Computed values

sX-LDA run on In5P3S3 (Pmm2) finished: strong-absorption edge at α = 10 × 10⁴ cm⁻¹ = 2.790 eV, power reflection coefficient at 589 nm = 25.62 %, 589 nm refractive index = 3.031, imaginary part of the refractive index at 589 nm = 0.227, 193 nm refractive index = 1.851, imaginary part of the refractive index at 193 nm = 2.091
DFT (PBEsol) run on Ge2Mg2Se3Te (Cm) finished: strong-absorption edge at α = 10 × 10⁴ cm⁻¹ = 1.396 eV, power reflection coefficient at 589 nm = 56.85 %, 589 nm refractive index = 4.779, imaginary part of the refractive index at 589 nm = 3.302, 193 nm refractive index = 1.670, imaginary part of the refractive index at 193 nm = 2.070